Computed values

## a-InGaZnO (In:Ga:Zn = 2:1:1), O atom (bonded to 2 In and 1 Ga; 3.45 Å from the defect) at an O vacancy (charge 0; the missing O was bonded to 4 In; nearest metals In at 1.7 Å, In at 1.9 Å, In at 2.4 Å, In at 2.7 Å and In at 3.6 Å)
r²SCAN results
remark: not checked against measurements; a learned potential made the glass; with the core hole its sign may differ
initial-state ΔBE(O 1s) vs. the O mean in the defect-free film: -0.23 eV
initial-state contribution to the O 1s binding energy shift, referenced to the same atom with no defect present: -0.03 eV

## amorphous gallium-zinc oxide (5:1 Ga:Zn), O atom (bonded to 3 Ga; 3.08 Å from the defect) at interstitial H (charge -1; as H on metal; nearest metals Ga at 1.6 Å, Ga at 2.4 Å, Ga at 2.9 Å, Ga at 3.0 Å and Zn at 3.1 Å)
r²SCAN results
remark: not checked against measurements; a learned potential made the glass; usually not the lowest form at this charge; without the cell's charged background, about 0.2 eV higher per unit of positive charge; with the core hole its sign may differ
initial-state ΔBE(O 1s) vs. the O mean in the defect-free film: -0.04 eV
initial-state contribution to the O 1s binding energy shift, referenced to the same atom with no defect present: -0.37 eV